Computed values

crystal	symmetry	case	method	remark	result	experiment
LaYPt4Si4	Cmmm	-	DFT-PBEsol	-	mean atomic volume 17.8 Å³ per atom	-
CdIn₂O₆Zn₂	R3m, rhombohedral	biaxial ε_∥ = +0.8%, (112̄0) plane	DFT-PBEsol	doubtful	hole effective mass m_h* harmonically averaged over directions 0.863 m_0	-
Ni₂Si₂Y	I4/mmm, tetragonal	-	vdW-DF-cx	-	electronic density of states near the Fermi level (within about 0.2 eV) 0.610 states/eV per atom	-
Zr2Ru2AsP	P-6	-	MACE-MPA-0 (machine-learned potential)	-	mean atomic volume 16.0 Å³ per atom	-
cassiterite (O₂Sn)	-	[100]–[001] shear strain: +2.4%	DFT-PBEsol	-	lowest q = 0 optical phonon frequency ν_opt (minus sign if imaginary) 102.4 cm⁻¹	-
zinc-blende GeSn	-	-	PET-OMat-S (machine-learned potential)	-	formation energy 0.03 eV per atom	-
Li₂MgO₇Sb₂	I4/mmm, tetragonal	pressurized to 3 GPa	DFT-PBE	-	cell parameter a 3.906 Å; c lattice constant 18.08 Å; ρ_calc 4.740 g/cm3; average nearest-neighbor distance 2.022 Å; min. O–1NN distance 1.931 Å; maximum distance from O to its first-shell neighbors 2.050 Å	-
tetragonal BaO₃Ti	P4mm, tetragonal	pressurized to 2 GPa	DFT-HSE06	-	theoretical lowest direct bandgap 3.551 eV	BaO3Ti (P4mm) at ambient pressure: smallest direct gap = 3.05 eV (298 K, optical absorption)
GeSe₄Sn	P3̄m1, trigonal	[0001]–[11̄00] shear strain: +3%	PBE+D3	-	electronic density of states near the Fermi level (within about 0.4 eV) 0.278 states/eV per atom; energy difference ΔE with respect to the unstrained lattice -0.774 meV/atom; shear stress τ -0.113 GPa	-
Li₂MnN₂	P3̄m1, trigonal	-	DFT-r2SCAN	-	magnetic moment per atom 0.60 μB/atom	-
AlGa₃Sb₄	Cc, monoclinic	-	DFT-PBEsol	-	mean atomic volume 28.7 Å³ per atom	-
GaP	R3̄m, rhombohedral	-	PET-MAD-S 1.6 (machine-learned potential)	-	formation energy -0.39 eV per atom	GaP (cubic, F-43m): formation enthalpy = -102 kJ/mol
As₂Ba₂Mn₂O	P6₃/mmc, hexagonal	-	DFT-PBE	not the ground state	electronic density of states near the Fermi level (within about 0.4 eV) 0.374 states/eV per atom; spin polarization P close to the Fermi level -19.84 %; maximum local spin moment 4.086 μ_B	-
HfN₂Zr	P6̄m2, hexagonal	uniaxial strain ∥ [11̄00]: +1.6%, transverse dimensions constant	DFT-PBEsol	doubtful	Fermi velocity averaged over the Fermi surface 4.708 10⁵ m/s	-
C₂HfTi	P6₃mc, hexagonal	-	PET-OMat-S (machine-learned potential)	-	formation energy -0.40 eV per atom	-
LaO₃Rh	R3̄c, rhombohedral	cell parameters taken from LaCoO₃	DFT-PBE	-	average nearest-neighbor distance 2.041 Å; average Rh-site bond length (6 nearest neighbors) 1.982 Å	-
Ca2MgH4P2O10	P-1	-1% biaxial strain in the (001) plane	PBE0@PBE	-	theoretical band gap E_g 8.38 eV	-
Pt₂SeTe₃	C2/m, monoclinic	-	DFT-PBEsol	-	electronic density of states near the Fermi level (within about 0.4 eV) 0.341 states/eV per atom; configurational energy (Cm ordering taken as zero) -2.738 meV/atom	-
Hg2SeTe	P3m1	-1.2% uniaxial strain along [11-20]	DFT-PBEsol	-	energy difference ΔE with respect to the unstrained lattice 0.481 meV/atom; uniaxial stress (+ tensile, − compressive) -0.416 GPa	-
cubic F₆MnRb₂	-	biaxial ε_∥ = +0.8%, (111) plane	DFT-PBEsol	-	maximum local spin moment 2.693 μ_B; energy difference ΔE with respect to the unstrained lattice -0.089 meV/atom; average in-plane stress (σ_xx + σ_yy)/2 (tensile > 0) 0.248 GPa	-
PdPtS₄	P2₁/c, monoclinic	-	DFT (LDA)	-	theoretical lowest direct bandgap 0.874 eV	-
GeMg₂O₆Si	R3, rhombohedral	-	DFT-PBE	-	CBM effective mass 0.39 m_0	-
RuCo3Si8	C2/m	at 5 GPa	DFT (LDA)	-	electronic density of states near the Fermi level (within about 0.4 eV) 0.414 states/eV per atom	-
As₃GaIn₂	I4̄m2, tetragonal	-	DFT-PBE	without LO-TO splitting	top zone-centre optical mode 231 cm⁻¹	-